{"compound": "Sb2Se3 (diantimony triselenide)", "space_group": "Pnma, #62", "system": "uniaxially strained by -1.5% along [001], zero transverse strain", "method": "HSE06@PBE", "theoretical Eg [eV]": 1.1, "experiment": "unstrained Sb2Se3 (Pnma): band gap = 1.2 eV (300 K)"}
{"compound": "LaScAl2O6", "space_group": "Fm-3m, #225", "method": "SevenNet-l3i5 (machine-learned potential)", "bulk elastic modulus [GPa]": 205}
{"compound": "gamma-tungstia", "method": "r2SCAN", "remark": "doubtful", "effective mass of electrons [m_e]": 0.45, "experiment": "electron mass = 0.9 m_e (298 K, approximate value)"}
{"compound": "HfTi2C3", "space_group": "C2/m, #12", "system": "+2% [100] uniaxial strain", "method": "PET-MAD-S 1.6 (machine-learned potential)", "strain energy Es [meV/atom]": 5.386, "uniaxial stress (tension positive) [GPa]": 7.926}